Relaxed structures from a DFT study of CHCHNH2 adsorbed on Al-terminated NiAl(100)

They can include metastable forms and reference structures, such as a clean host or a free molecule. Learned potentials proposed many of the starting structures, and made any amorphous part.

A slab (Al48C2H4NNi36), relaxed in rev-vdW-DF2 with the first 48 atoms held:
91
Lattice="10.3862 0 0 -3.9947 9.5872 0 0 0 25" pbc="T T F"
Al 1.997 0.4 6
Al 5.992 1.198 6
Al -0.399 1.997 6
Al 3.595 2.796 6
Al 7.59 3.595 6
Al 1.198 4.394 6
Al 5.193 5.193 6
Al -1.198 5.992 6
Al 2.796 6.791 6
Al 6.791 7.59 6
Al 0.399 8.389 6
Al 4.394 9.188 6
Ni 0 0 7.44
Ni 3.995 0.799 7.44
Ni 7.989 1.598 7.44
Ni 1.598 2.397 7.44
Ni 5.593 3.196 7.44
Ni -0.799 3.995 7.44
Ni 3.196 4.794 7.44
Ni 7.19 5.593 7.44
Ni 0.799 6.392 7.44
Ni 4.794 7.19 7.44
Ni -1.598 7.989 7.44
Ni 2.397 8.788 7.44
Al 1.997 0.4 8.881
Al 5.992 1.198 8.881
Al -0.399 1.997 8.881
Al 3.595 2.796 8.881
Al 7.59 3.595 8.881
Al 1.198 4.394 8.881
Al 5.193 5.193 8.881
Al -1.198 5.992 8.881
Al 2.796 6.791 8.881
Al 6.791 7.59 8.881
Al 0.399 8.389 8.881
Al 4.394 9.188 8.881
Ni 0 0 10.321
Ni 3.995 0.799 10.321
Ni 7.989 1.598 10.321
Ni 1.598 2.397 10.321
Ni 5.593 3.196 10.321
Ni -0.799 3.995 10.321
Ni 3.196 4.794 10.321
Ni 7.19 5.593 10.321
Ni 0.799 6.392 10.321
Ni 4.794 7.19 10.321
Ni -1.598 7.989 10.321
Ni 2.397 8.788 10.321
Al 5.228 5.195 11.741
Al 2.007 0.434 11.768
Al 5.996 1.164 11.805
Al -0.38 2.017 11.763
Al 3.61 2.756 11.766
Al 7.602 3.587 11.782
Al 1.191 4.403 11.768
Al -1.218 6.001 11.767
Al 2.78 6.807 11.777
Al 6.762 7.58 11.766
Al 0.4 8.423 11.792
Al 4.373 9.154 11.777
Ni 3.257 4.766 13.046
Ni 10.38 0.01 13.18
Ni 8.048 1.55 13.177
Ni 0.764 6.409 13.187
Ni -1.662 8.047 13.168
Ni 1.63 2.479 13.284
Ni 5.583 3.188 13.255
Ni -0.779 4.04 13.286
Ni 7.198 5.577 13.279
Ni 4.721 7.129 13.304
Ni 4.012 0.827 13.373
Ni 2.376 8.698 13.415
Al 1.957 0.43 14.603
Al 6.062 1.21 14.639
Al -0.38 1.99 14.599
Al 7.629 3.532 14.604
Al 5.232 5.182 14.598
Al -1.233 6.064 14.622
Al 6.769 7.619 14.592
Al 0.316 8.352 14.641
Al 4.424 9.162 14.625
Al 3.58 2.864 14.703
Al 1.16 4.44 14.678
Al 2.738 6.617 14.715
C 2.364 5.157 16.12
C 3.446 4.104 16.382
N 4.806 4.795 16.511
H 5.513 4.155 16.903
H 1.892 5.534 17.047
H 4.739 5.614 17.134
H 3.249 3.562 17.323

A slab (Al48C2H4NNi36), relaxed in rev-vdW-DF2 with the first 48 atoms held:
91
Lattice="10.3862 0 0 -3.9947 9.5872 0 0 0 25" pbc="T T F"
Al 1.997 0.4 6
Al 5.992 1.198 6
Al -0.399 1.997 6
Al 3.595 2.796 6
Al 7.59 3.595 6
Al 1.198 4.394 6
Al 5.193 5.193 6
Al -1.198 5.992 6
Al 2.796 6.791 6
Al 6.791 7.59 6
Al 0.399 8.389 6
Al 4.394 9.188 6
Ni 0 0 7.44
Ni 3.995 0.799 7.44
Ni 7.989 1.598 7.44
Ni 1.598 2.397 7.44
Ni 5.593 3.196 7.44
Ni -0.799 3.995 7.44
Ni 3.196 4.794 7.44
Ni 7.19 5.593 7.44
Ni 0.799 6.392 7.44
Ni 4.794 7.19 7.44
Ni -1.598 7.989 7.44
Ni 2.397 8.788 7.44
Al 1.997 0.4 8.881
Al 5.992 1.198 8.881
Al -0.399 1.997 8.881
Al 3.595 2.796 8.881
Al 7.59 3.595 8.881
Al 1.198 4.394 8.881
Al 5.193 5.193 8.881
Al -1.198 5.992 8.881
Al 2.796 6.791 8.881
Al 6.791 7.59 8.881
Al 0.399 8.389 8.881
Al 4.394 9.188 8.881
Ni 0 0 10.321
Ni 3.995 0.799 10.321
Ni 7.989 1.598 10.321
Ni 1.598 2.397 10.321
Ni 5.593 3.196 10.321
Ni -0.799 3.995 10.321
Ni 3.196 4.794 10.321
Ni 7.19 5.593 10.321
Ni 0.799 6.392 10.321
Ni 4.794 7.19 10.321
Ni -1.598 7.989 10.321
Ni 2.397 8.788 10.321
Al 7.602 3.587 11.739
Al 5.184 5.199 11.735
Al 1.992 0.403 11.774
Al 5.984 1.184 11.769
Al -0.392 1.992 11.78
Al 3.588 2.781 11.77
Al 1.197 4.399 11.788
Al -1.188 6.005 11.769
Al 2.783 6.8 11.78
Al 6.802 7.602 11.77
Al 0.408 8.383 11.793
Al 4.389 9.188 11.788
Ni 7.972 1.605 13.213
Ni 5.614 3.225 13.163
Ni -0.812 4.007 13.213
Ni 3.213 4.781 13.199
Ni 7.172 5.562 13.164
Ni 4.812 7.18 13.199
Ni 0.011 0.004 13.307
Ni 3.977 0.769 13.281
Ni 1.599 2.384 13.308
Ni 0.79 6.412 13.34
Ni -1.576 8.016 13.281
Ni 2.374 8.79 13.341
Al 5.983 1.259 14.595
Al -0.449 2.031 14.621
Al 3.65 2.822 14.6
Al 7.58 3.602 14.606
Al 1.206 4.39 14.641
Al 5.203 5.186 14.601
Al -1.257 5.976 14.594
Al 2.851 6.755 14.605
Al 6.789 7.53 14.6
Al 4.4 9.183 14.641
Al 2.002 0.395 14.65
Al 0.4 8.389 14.75
N 2.084 0.348 16.68
C 0.14 8.555 16.723
H 2.096 1.336 16.983
H -2.825 9.569 16.992
H 0.862 8.066 17.393
C -0.83 9.202 17.374
H -0.92 9.256 18.464
